triclinic C18H14ClNO4 (P-1) by r2SCAN+rVV10 shifted to the HSE06 gap => index of refraction at 53° to the b-axis for a wavelength of 589 nm 1.64, index of refraction at 38° to the b-axis for a wavelength of 589 nm 1.87, refractive index at 589 nm in a direction 34° from the a axis 1.89
monoclinic K2Cu2HfS4 (C2/m) by r2SCAN shifted to the HSE06 gap => index of refraction at 589 nm for light polarized perpendicular to the ab-plane 2.44, index of refraction for b-polarized light (589 nm) 2.81, a-axis refractive index at 589 nm 3.03
Tl2ReBr4Cl2 (C2/m) by r2SCAN+rVV10 shifted to the HSE06 gap => refractive index at 589 nm in a direction 52° from the a axis 2.30, index of refraction for b-polarized light (589 nm) 2.32, n at 589 nm along the indicatrix axis 15° from the crystallographic c axis 2.34
MgZnTe2 (Cm) by r2SCAN+rVV10 shifted to the HSE06 gap => n at 589 nm along the indicatrix axis 15° from the crystallographic c axis 2.66, index of refraction for b-polarized light (589 nm) 2.68, refractive index at 589 nm in a direction 12° from the a axis 2.70
monoclinic Na2Cr2O7·2H2O (P2_1) by r2SCAN shifted to the HSE06 gap => refractive index at 589 nm nearly normal to the ab plane 1.85, refractive index at 589 nm in a direction 3° from the a axis 1.89, index of refraction for b-polarized light (589 nm) 1.94 [measured: refractive index = 1.6994 (single listed value)]
tetragonal Ba2OSe (P4/nmm) by r2SCAN+rVV10 shifted to the HSE06 gap => ordinary refractive index at 589 nm 2.22, c-axis refractive index at 589 nm 2.17
CuIn5Se8 (C2) by r2SCAN+rVV10 shifted to the HSE06 gap => index of refraction for b-polarized light (589 nm) 3.02, refractive index nearly perpendicular to (100) at a wavelength of 589 nm 3.03, n at 589 nm along the indicatrix axis 9° from the crystallographic c axis 3.13
orthorhombic AgTa3O8 (Ibam) by r2SCAN shifted to the HSE06 gap => a-axis refractive index at 589 nm 2.37, index of refraction for b-polarized light (589 nm) 2.34, c-axis refractive index at 589 nm 2.27
rhombohedral AgInSn2Br6 (R3) by r2SCAN+rVV10 shifted to the HSE06 gap => ordinary refractive index at 589 nm 2.56, c-axis refractive index at 589 nm 2.62
Li5PS4F2 (Amm2) by r2SCAN shifted to the HSE06 gap => a-axis refractive index at 589 nm 2.10, index of refraction for b-polarized light (589 nm) 2.10, c-axis refractive index at 589 nm 2.09
orthorhombic CsPrMo2O8 (Pccm) by r2SCAN shifted to the HSE06 gap => a-axis refractive index at 589 nm 2.00, index of refraction for b-polarized light (589 nm) 1.99, c-axis refractive index at 589 nm 1.96
monoclinic C8H24Cl2N2O (C2/c) by r2SCAN+rVV10 shifted to the HSE06 gap => refractive index at 589 nm in a direction 8° from the a axis 1.59, refractive index at 589 nm nearly normal to the ab plane 1.61, index of refraction for b-polarized light (589 nm) 1.62
orthorhombic Na2PuBr5 (Cmcm) by r2SCAN+rVV10 shifted to the HSE06 gap => a-axis refractive index at 589 nm 1.65, index of refraction for b-polarized light (589 nm) 1.67, c-axis refractive index at 589 nm 1.69
triclinic K2H7P3O9 (P-1) by r2SCAN shifted to the HSE06 gap => n at 589 nm along the indicatrix axis 43° from the crystallographic c axis 1.50, index of refraction at 28° to the b-axis for a wavelength of 589 nm 1.51, refractive index at 589 nm in a direction 42° from the a axis 1.54
rhombohedral Ra2PbCeO6 (R-3) by r2SCAN shifted to the HSE06 gap => ordinary refractive index at 589 nm 2.21, c-axis refractive index at 589 nm 2.20
perovskite YTiO3 (Pnma) by r2SCAN+U shifted to the HSE06 gap => a-axis refractive index at 589 nm 2.50, index of refraction for b-polarized light (589 nm) 2.27, c-axis refractive index at 589 nm 2.51
monoclinic Sr2CaPuO6 (P2_1/c) by r2SCAN shifted to the HSE06 gap => n at 589 nm along the indicatrix axis 14° from the crystallographic c axis 2.00, index of refraction for b-polarized light (589 nm) 2.03, refractive index at 589 nm in a direction 49° from the a axis 2.04
monoclinic C16H16BrF3O2 (P2_1) by r2SCAN+rVV10 shifted to the HSE06 gap => refractive index at 589 nm in a direction 40° from the a axis 1.61, index of refraction for b-polarized light (589 nm) 1.71, n at 589 nm along the indicatrix axis 50° from the crystallographic c axis 1.94
rhombohedral RbInI2 (R-3m) by r2SCAN+rVV10 shifted to the HSE06 gap => ordinary refractive index at 589 nm 2.18, c-axis refractive index at 589 nm 2.15
HgInSeBr (P3m1) by r2SCAN+rVV10 shifted to the HSE06 gap => ordinary refractive index at 589 nm 2.68, c-axis refractive index at 589 nm 3.13
orthorhombic ThSe2 (Pnma) by r2SCAN+rVV10 shifted to the HSE06 gap => a-axis refractive index at 589 nm 3.47, index of refraction for b-polarized light (589 nm) 3.55, c-axis refractive index at 589 nm 3.49
AgBr7 (P-1) by r2SCAN+rVV10 shifted to the HSE06 gap => n(589 nm, E nearly ⊥ ac) 1.86, refractive index at 589 nm in a direction 25° from the a axis 3.14, n at 589 nm along the indicatrix axis 34° from the crystallographic c axis 3.50
rhombohedral KBiTe2 (R-3m) by r2SCAN shifted to the HSE06 gap+SOC => ordinary refractive index at 589 nm 4.00, c-axis refractive index at 589 nm 3.88
monoclinic La2ScRhO6 (P2_1/c) by r2SCAN shifted to the HSE06 gap => n at 589 nm along the indicatrix axis 48° from the crystallographic c axis 2.25, refractive index at 589 nm in a direction 13° from the a axis 2.26, index of refraction for b-polarized light (589 nm) 2.27
triclinic C18H32Cl2N12O4Zn (P-1) by r2SCAN+rVV10 shifted to the HSE06 gap => index of refraction at 28° to the b-axis for a wavelength of 589 nm 1.67, n at 589 nm along the indicatrix axis 27° from the crystallographic c axis 1.68, refractive index at 589 nm in a direction 48° from the a axis 1.71
monoclinic C13H9AgN4O3 (Cc) by r2SCAN+rVV10 shifted to the HSE06 gap => n at 589 nm along the indicatrix axis 10° from the crystallographic c axis 1.69, refractive index nearly perpendicular to (100) at a wavelength of 589 nm 2.04, index of refraction for b-polarized light (589 nm) 2.36
trigonal Cs2TmLuO4 (P-3m1) by r2SCAN shifted to the HSE06 gap => ordinary refractive index at 589 nm 1.98, c-axis refractive index at 589 nm 1.94
FeScF5 (P21/c) by r2SCAN+U shifted to the HSE06 gap => refractive index at 589 nm nearly normal to the ab plane 1.49, index of refraction for b-polarized light (589 nm) 1.51, refractive index at 589 nm in a direction 5° from the a axis 1.51
orthorhombic KCuNiF6 (Ima2) by r2SCAN+U shifted to the HSE06 gap => a-axis refractive index at 589 nm 1.99, index of refraction for b-polarized light (589 nm) 2.19, c-axis refractive index at 589 nm 2.23
Rb2PuI6 (P-1) by r2SCAN+rVV10 shifted to the HSE06 gap => index of refraction at 10° to the b-axis for a wavelength of 589 nm 1.72, n at 589 nm along the indicatrix axis 38° from the crystallographic c axis 2.16, refractive index at 589 nm in a direction 4° from the a axis 2.39
rhombohedral Cs2NaAlH6 (R-3m) by r2SCAN shifted to the HSE06 gap => ordinary refractive index at 589 nm 1.86, c-axis refractive index at 589 nm 1.85
Li2B12H12 (P21/c) by r2SCAN shifted to the HSE06 gap => n at 589 nm along the indicatrix axis 25° from the crystallographic c axis 1.80, index of refraction for b-polarized light (589 nm) 1.82, refractive index at 589 nm in a direction 16° from the a axis 1.82